First-principles data

Calculations on gaseous Fe(allyl)2 (name: bis(allyl)iron) with ωB97M-V//ωB97X-D3(BJ) yield a Fe 3d contribution to the orbital from which the electron is removed in vertical ionisation of 82 %, a C 2p contribution to the orbital from which the electron is removed in vertical ionisation of 14 % and a root-mean-square orbital radius r_rms of the electron removed by vertical ionization of 1.2 Å.
With ωB97M-V//ωB97X-D3(BJ), we obtain for gaseous FeH2(CO) (name: carbonyldihydridoiron) (remark: a ground state's spin is unsure) a Fe 3d contribution to the orbital from which the electron is removed in vertical ionisation of 94 % and a root-mean-square orbital radius r_rms of the electron removed by vertical ionization of 1.0 Å.
Calculations on gaseous FeF2(CO)2 (name: dicarbonyldifluoroiron) with ωB97M-V//ωB97X-D3(BJ) yield a Fe 3d contribution to the orbital from which the electron is removed in vertical ionisation of 88 %, a C 2p contribution to the orbital from which the electron is removed in vertical ionisation of 5 % and a root-mean-square orbital radius r_rms of the electron removed by vertical ionization of 1.1 Å.
Calculations on gaseous Fe(CO)4(SMe2) (name: tetracarbonyl(dimethyl sulfide)iron) with ωB97M-V//ωB97X-D3(BJ) yield a Fe 3d contribution to the orbital from which the electron is removed in vertical ionisation of 60 %, a C 2p contribution to the orbital from which the electron is removed in vertical ionisation of 18 %, an O 2p contribution to the orbital from which the electron is removed in vertical ionisation of 13 %, a C 2s contribution to the orbital from which the electron is removed in vertical ionisation of 4 % and a root-mean-square orbital radius r_rms of the electron removed by vertical ionization of 1.5 Å.
With ωB97M-V//ωB97X-D3(BJ), we obtain for gaseous Fe(CO)3(N2) (name: tricarbonyl(dinitrogen)iron) a Fe 3d contribution to the orbital from which the electron is removed in vertical ionisation of 65 %, a C 2p contribution to the orbital from which the electron is removed in vertical ionisation of 16 %, an O 2p contribution to the orbital from which the electron is removed in vertical ionisation of 14 % and a root-mean-square orbital radius r_rms of the electron removed by vertical ionization of 1.5 Å.